Calculations on dimethylbis(methylcyclopentadienyl)hafnium adsorbed on a full inhibitor layer of butanethiol (bound by BuSH + OH* → C4H9S* + H2O; 3.3 per nm²) on amorphous HfO2 surface with an OH density of 6.7 nm⁻² (1.19 nm² surface unit cell) with r2SCAN+rVV10 (remark: one patch of a glass that a learned potential made) yield a d_min(H_molecule–S_inhibitor) of 2.94 angstrom, a vertical distance of the precursor's Hf above the undisturbed layer's highest heavy atom of 1.5 angstrom and an adsorbate net charge from Bader analysis of 0.01 e. Calculations on tricarbonyl(trimethylenemethane)ruthenium adsorbed on a full inhibitor layer of butanethiol (bound by BuSH + OH* → C4H9S* + H2O; 3.8 per nm²), less one molecule per cell, on Ru(0001) surface covered by disordered RuO2 with 3.8 OH/nm² (Ru native-oxide model) (1.57 nm² surface unit cell) with r2SCAN+rVV10 (remark: one patch of a glass that a learned potential made; the reference layer relaxed to a lower form) yield a d_min(H_molecule–S_inhibitor) of 2.74 angstrom, a vertical distance of the precursor's Ru above the undisturbed layer's highest heavy atom of 1.8 angstrom and an adsorbate net charge from Bader analysis of -0.02 e.